Compound & Case & Functional & TS bond length of the new Sb-In bond [angstrom] & TS bond length of the new H-P bond [angstrom] & Saddle-point distance R(Sb···H) of the bond broken in the reaction [angstrom] & TS imaginary frequency (lower bound) [cm⁻¹] \\
\hline
clean InP(110) & reaction SbH3(g) → SbH2* + H* (dissociative adsorption; SbH2 goes to the In atom and H to the P atom) at two bonded surface atoms (bare In and bare P), 1.47 nm² cell & r2SCAN+rVV10 & 2.90 & 1.77 & 1.96 & 757 \\